First-principles data

formula  space group  case  method  remark  result
SiH  P-3m1, No. 164  biaxial ε∥ = -3%, (0001) plane  DFT (LDA)  -  hole effective mass mh* harmonically averaged over directions 0.288 m_e; total energy per atom referenced to zero strain 13.78 meV per atom; mean biaxial stress (tension positive) -4.791 GPa
LaGaO3 (lanthanum gallate)  Imma, No. 74  uniaxial strain ε = -0.75% along [001]  DFT-PBE  -  hole effective mass mh* harmonically averaged over directions 1.504 m_e; total energy per atom referenced to zero strain 0.560 meV per atom; uniaxial stress (tension positive) -1.810 GPa
cubic perovskite lead titanate  -  -  MS2  -  hole effective mass mh* harmonically averaged over directions 0.412 m_e
Pb2ZrHfO6  R3m, No. 160  -  DFT-PBE  doubtful  hole effective mass mh* harmonically averaged over directions 0.970 m_e
CdZn3Te4  P3m1, No. 156  -  optB88-vdW  -  hole effective mass mh* harmonically averaged over directions 0.205 m_e
zinc-blende AlAs  F-43m  +1.6% biaxial strain in the (110) plane, other dimensions held  GLLB-SC  -  hole effective mass mh* harmonically averaged over directions 0.276 m_e
YScAl2N4  Pmm2, No. 25  -  DFT (LDA)  -  hole effective mass mh* harmonically averaged over directions 0.423 m_e
Ga2AlP2As  P3m1, No. 156  -  PW91  -  hole effective mass mh* harmonically averaged over directions 0.173 m_e